Crystal, Case, Functional, Result
"ZrO₂ + 9.38 at.% Pb (cation basis), orthorhombic Pbca, antipolar, with 4.69% of O sites empty to balance the dopant charge", "fully relaxed, single Zr₂₉Pb₃O₆₁ SQS", r2SCAN+rVV10, "Q_Bader(Pb), mean 1.36 e; Q_Bader(Zr), mean 2.67 e; Q_Bader(O), mean -1.34 e"
"Hf₀.₅Zr₀.₅O₂:Pb (Pca2₁, 6.25% cation-site substitution, 3.12% of O sites vacant for charge balance)", "fully relaxed, single Hf₁₅Zr₁₅Pb₂O₆₂ SQS", r2SCAN+rVV10, "Q_Bader(Pb), mean 1.36 e; Q_Bader(Hf), mean 2.72 e; Q_Bader(Zr), mean 2.68 e; Q_Bader(O), mean -1.35 e"
"HfO₂:Pb (Pca2₁, 9.38% cation-site substitution, 4.69% of O sites vacant for charge balance)", "fully relaxed, single Hf₂₉Pb₃O₆₁ SQS", r2SCAN+rVV10, "Q_Bader(Pb), mean 1.36 e; Q_Bader(Hf), mean 2.72 e; Q_Bader(O), mean -1.36 e"
"ZrO₂:Pb (Pca2₁, 6.25% cation-site substitution, 3.12% of O sites vacant for charge balance)", "fully relaxed, single Zr₃₀Pb₂O₆₂ SQS", r2SCAN+rVV10, "Q_Bader(Pb), mean 1.36 e; Q_Bader(Zr), mean 2.68 e; Q_Bader(O), mean -1.34 e"
"HfO₂:Pb (Pca2₁, 3.12% cation-site substitution, 1.56% of O sites vacant for charge balance)", "fully relaxed, single Hf₃₁PbO₆₃ SQS", r2SCAN+rVV10, "Q_Bader(Pb), mean 1.36 e; Q_Bader(Hf), mean 2.73 e; Q_Bader(O), mean -1.36 e"
"ZrO₂:Pb (Pca2₁, 3.12% cation-site substitution, 1.56% of O sites vacant for charge balance)", "fully relaxed, single Zr₃₁PbO₆₃ SQS", r2SCAN+rVV10, "Q_Bader(Pb), mean 1.36 e; Q_Bader(Zr), mean 2.69 e; Q_Bader(O), mean -1.34 e"